The (112̄0) facet of Pb₂SSe in P3m1, no. 156 (t_film = 10.1 Å) was studied in SCAN, where its ionization energy equals 4.57 eV.

Within DFT-PBEsol, the (1 0 0) facet of AlAsPSc in Pmn2₁, no. 31 (t_film = 8.2 Å) (remark: doubtful: the cells may differ in a second way, such as a distortion that only some of them made, so their differences needn't come from the stated change) is found to have an ionization energy of 4.65 eV.

The (112̄0) facet of PbSrTe₂ in R3̄m, no. 166 (t_film = 7.1 Å) was studied in DFT-PBEsol, where its ionization energy equals 4.03 eV.

The (112̄0) facet of Pb₂STe in R3̄m, no. 166 (t_film = 4.4 Å) was studied in DFT (LDA), where its ionization energy equals 5.14 eV.

The (010) surface of Pb2Bi2Te5 in Cm (9.5 Å film) was studied in DFT-PBEsol, where its ionization energy equals 4.79 eV.

The (1 0 0) facet of As₄GaIn₄P in I4̄m2, no. 119 (t_film = 8.4 Å) was studied in DFT-HSE06, where its ionization energy equals 5.32 eV.

The (1 1 0) facet of AlN in F4̄3m, no. 216 (t_film = 4.7 Å) was studied in RPBE, where its ionization energy equals 5.12 eV. Experimentally, AlN (P63mc) has an ionisation energy of 9.5 eV (air-exposed epitaxial film, unchanged after sputter and anneal, synchrotron ARUPS).

The (0 0 1) facet of HfO₄Ti in P2/c, no. 13 (t_film = 7.7 Å) was studied in DFT-PBE, where its ionization energy equals 6.11 eV.

Within DFT-r2SCAN, the (0 0 1) facet of AsIn in Pa3̄, no. 205 (t_film = 11.1 Å) is found to have an ionization energy of 5.00 eV. In experiments on AsIn (F-43m), the ionisation energy is 5.42 eV.

The (10-10) surface of wurtzite GaAs in P63mc (13.8 Å film) was studied in DFT-PBE, where its ionization energy equals 4.85 eV. Experiment gives GaAs (phase not stated) an ionisation energy of 5.47 eV (photothreshold).

Within DFT-PBE, the (0 0 1) facet of Hf₂OS₃ in P2₁, no. 4 (t_film = 19.7 Å) is found to have an ionization energy of 5.16 eV.

Within DFT-PBE, the (1 1 0) facet of alpha-ClCs in Pm3̄m, no. 221 (t_film = 23.0 Å) is found to have an ionization energy of 5.06 eV. In experiments on ClCs (Pm-3m), the ionisation energy is 7.71 eV (photoelectric threshold).

A sheet of AlOF in Pmmn (2 layers) was studied in PBE0@PBE, where its ionization energy equals 9.65 eV.

Within HSE06@PBE, the (010) surface of Al4As3Sb in Cm (4.1 Å film) is found to have an ionization energy of 5.88 eV.

Within HSE06@PBE, a two-dimensional crystal of MoSe₄W in Pmma, no. 51 (1-layer-thick film) is found to have an ionization energy of 5.32 eV.

Within HSE06@PBE, a two-dimensional crystal of Ge₂SSe is found to have an ionization energy of 5.00 eV.

The (112̄0) facet of AlAsGaN in R3m, no. 160 (t_film = 7.1 Å) was studied in revPBE, where its ionization energy equals 4.67 eV.

Within PBE+D3(BJ), the (10-10) surface of wurtzite ZnSe in P63mc (6.9 Å film) is found to have an ionization energy of 5.71 eV. In experiments on ZnSe (F-43m), the ionisation energy is 6.7 eV (approximate value).

Within HSE06@PBE, the (1 1 0) facet of HInO₂ in Pmn2₁, no. 31 (t_film = 13.6 Å) is found to have an ionization energy of 7.80 eV.

A thin film exposing the (100) face of HNaS (about 11 Å thick, orientation given in the ordered crystal's axes, with silver in place of the outermost sodium) was studied in HSE06@PBE, where its ionization energy equals 6.50 eV.

Within DFT-r2SCAN, a two-dimensional crystal of Ga₄SSeTe₂ in Pm, no. 6 (2-layer-thick film) (remark: doubtful) is found to have an ionization energy of 5.49 eV.

Within HSE06@PBE, the (110) surface of K2RbCl3 in I4/mmm (9.5 Å film) is found to have an ionization energy of 7.15 eV.

The (112̄0) facet of AlAs₂Ga₂P in P3m1, no. 156 (t_film = 10.0 Å) was studied in DFT-PBE, where its ionization energy equals 5.18 eV.

Within DFT-PBE, a (10-10) film of CdSe (about 15 Å thick, with S for the outermost Se) is found to have an ionization energy of 5.78 eV.